Formula  Symmetry  Case  Theory  Remark  Result  experimental value
trigonal ordered ZnSe0.8S0.2  P3m1, trigonal  -  r2SCAN + SOC  -  undoped electrical conductivity over relaxation time along the c axis at 900 K 3.7e-05 ×10¹⁸ per Ω m s  -
tetragonal SmIrSi3  I4mm, tetragonal  -  r2SCAN meta-GGA  -  electric field gradient (EFG) Vzz at iridium nuclei -10.1 ×10²¹ V/m²; Ir quadrupolar asymmetry parameter ηQ 0.00; modulus of the iridium nuclear quadrupole coupling e²Qq/h 198 MHz; maximum iridium nuclear quadrupole resonance (NQR) frequency 99.2 MHz  -
rhombohedral In6TeO12  R-3, rhombohedral  In_i, growth conditions most conducive to defect formation  r2SCAN with HSE06 band edges  further charges may be stable  formation energy for EF in the middle of the band gap 0.95 eV  -
rhombohedral V2PTe2  R-3m, rhombohedral  -  r2SCAN + SOC  -  magnetocrystalline anisotropy energy per unit volume 0.58 MJ/m³; magnetic anisotropy ΔE 0.19 meV per magnetic atom  -
HfCuSiAs  P4/nmm  -  r2SCAN + SOC  The undoped crystal's own electrons and holes change the coefficient by 10 μV/K or more up to 10²¹ per cm³ at 300 K, up to 10²¹ at 600 K and up to 10²¹ at 900 K, and the second set's often at heavier doping and lower temperature too. Those values, of which some even have their sign reversed, hang on the overlap, and on giving electrons and holes the same relaxation time. r2SCAN can close a real gap  Seebeck coefficient S of the undoped material at room temperature -5 uV/K  -
monoclinic Ag2AuZn6  C2/c, monoclinic  Mössbauer hyperfine parameters of 197Au  r2SCAN meta-GGA  -  quadrupole splitting ΔEQ of Au -1.17 mm/s; electric field gradient (EFG) Vzz at gold nuclei -10.7 ×10²¹ V/m²; Au quadrupolar asymmetry parameter ηQ 0.46  -
orthorhombic Ag2NiCoF7  Imma, orthorhombic  -  r2SCAN+U shifted to the HSE06 gap  -  computed onset energy in excess of the band gap Eg 0.05 eV; photon energy hν at the 10 per micron onset of direct absorption 2.02 eV; direct contribution to the absorption coefficient at 589 nm 35 per μm; theoretical maximum power conversion efficiency of a 0.5 μm thick solar cell from direct absorption 22.6 %  -
hexagonal Ti6Sb2S  P-62m, hexagonal  -  r2SCAN meta-GGA  -  universal anisotropy index A^U 0.21  -
Sr2CuRuO6  I4/m  -  r2SCAN meta-GGA  -  mean Ru spin magnetic moment including the spin polarization it induces 2.05 μ_B  -
monoclinic AsP3  Pm, monoclinic  -  r2SCAN+rVV10  -  square root of the per-axis mean-square displacement (MSD) of As at 0 K 0.042 Å; square root of the per-axis mean-square displacement (MSD) of P at 0 K 0.052 Å  -
hexagonal Ru5Ir  P-62m, hexagonal  -  r2SCAN meta-GGA  -  electric field gradient (EFG) Vzz at iridium nuclei -1.80 ×10²¹ V/m²; Ir quadrupolar asymmetry parameter ηQ 0.00; modulus of the iridium nuclear quadrupole coupling e²Qq/h 35.6 MHz; maximum iridium nuclear quadrupole resonance (NQR) frequency 17.8 MHz  -
orthorhombic Ba3AlF9  Pnma, orthorhombic  Ti_Al  r2SCAN with HSE06 band edges  -  ε(2−/3−) − Ev 8.49 eV; Ec − ε(2−/3−) 0.46 eV  -
CaPtGaAl2  I4mm  -  r2SCAN meta-GGA  -  electric field gradient (EFG) Vzz at platinum nuclei -8.30 ×10²¹ V/m²; Pt quadrupolar asymmetry parameter ηQ 0.00  -
honeycomb lithium iridate  -  -  r2SCAN meta-GGA  -  net magnetization 0.00 Bohr magnetons per atom  -
monoclinic Ca2LaNbO6  Pc, monoclinic  F_O, Wyckoff site 2a, x = 0.97, y = 0.47, z = 0.81  r2SCAN with HSE06 band edges  further charges may be stable  Ec − ε(+/0) 0.74 eV  -
orthorhombic Cu2SnSe2S  Cmc21, orthorhombic  -  r2SCAN meta-GGA  -  square root of the per-axis mean-square displacement (MSD) of Cu at 298 K 0.131 Å; square root of the per-axis mean-square displacement (MSD) of Sn at 298 K 0.101 Å; square root of the per-axis mean-square displacement (MSD) of Se at 298 K 0.104 Å; square root of the per-axis mean-square displacement (MSD) of S at 298 K 0.102 Å  -
monoclinic BaRuV2O8  C2/m, monoclinic  -  r2SCAN meta-GGA  -  electron effective mass mn* (density of states) 3.0 m0; effective density of states in the conduction band at room temperature 1.3e+20 per cm³; energy separation to the next conduction band of the same spin 0.26 eV; spin splitting between the conduction band edges 1.33 eV; mh* 2.3 m0; m*_DOS,h 3.8 m0  -
rhombohedral K7BaY2B15O30  R32, rhombohedral  La_Ba, growth conditions most conducive to defect formation  r2SCAN with HSE06 band edges  -  formation energy for EF in the middle of the band gap -0.55 eV  -
Fd-3m Si(111) on R-3 CrGeTe3(0001)  -  -  r2SCAN+rVV10  -  interfacial work of separation 0.80 J/m2; interface dipole -0.51 eV  -
Li6Ir2O7  P-1  -  r2SCAN meta-GGA  -  electric field gradient (EFG) Vzz at iridium nuclei -26.4 ×10²¹ V/m²; Ir quadrupolar asymmetry parameter ηQ 0.51; modulus of the iridium nuclear quadrupole coupling e²Qq/h 520 MHz; maximum iridium nuclear quadrupole resonance (NQR) frequency 271 MHz  -
Sr2CaAu6  P6/mmm  197Au Mössbauer spectrum  r2SCAN meta-GGA  -  quadrupole splitting ΔEQ of Au 2.76 mm/s; electric field gradient (EFG) Vzz at gold nuclei 26.0 ×10²¹ V/m²; Au quadrupolar asymmetry parameter ηQ 0.14  -
graphite-structured C (0001) with an Ag (001) overlayer  -  -  r2SCAN+rVV10  this method failed its lab check  interfacial work of separation 0.51 J/m2; adhesion work (no more than twice the surface energy of the metal) 0.51 J/m2  Ag on C (diamond): work of adhesion = 0.45 J/m² (1273 K, liquid metal, contact angle)
hexagonal Ba3SrTa2O9  P63/mmc, hexagonal  n-type carriers  r2SCAN + SOC  -  maximum power factor per unit relaxation time (PF/τ) at room temperature 16 ×10¹⁰ W/(m K² s); maximum power factor per unit relaxation time (PF/τ) at 600 K 27 ×10¹⁰ W/(m K² s); maximum power factor per unit relaxation time (PF/τ) at 900 K 32 ×10¹⁰ W/(m K² s)  -
orthorhombic LaScO3 (100)/tetragonal Pb2ZrTiO6 (100) [perovskite (110)] heterojunction  -  -  r2SCAN+rVV10 with HSE06 band edges  this method missed its lab check  conduction band offset (LaScO3 relative to Pb2ZrTiO6) 1.98 eV  -